Computed values

delafossite AgRhO2(11-20) surface (space group R-3m, rhombohedral), thickness t = 7.8 Å; MACE-MPA-0 (machine-learned potential); γ_surf: 1.1 J m-2
P1 V1 Zr1(001) surface (space group Pnma, orthorhombic), thickness t = 11.7 Å; LDA; WF: 3.6 eV
Al1 Ga3 O6 (space group R3, rhombohedral), substitutional Si impurity at the Ga site (site 3 of 3), 1 out of 12; MACE-MPA-0 (machine-learned potential); energy of substitution: -1.6 eV
InGa2P2As, (100) film, about 8 Å thick (on the ordered crystal's own axes), with N for the outermost As; GGA-PBE; electron affinity (EA): 4.2 eV
Janus SnSSe (space group P3m1, trigonal), two-dimensional crystal, 1-layer slab; LDA (remark: doubtful); ionization potential: 6.5 eV
tetragonal yttrium oxychloride(100) surface, thickness t = 5.9 Å; GGA-PBE; electron affinity (EA): 3.2 eV
rutile germania(100) surface (space group P42/mnm, tetragonal), thickness t = 11.2 Å; GGA-PBE; electron affinity (EA): 6.6 eV
Hf1 N2 Ti1 (space group P2/m, monoclinic); WC; N(E) within ~0.4 eV of EF: 0.407 states/eV per atom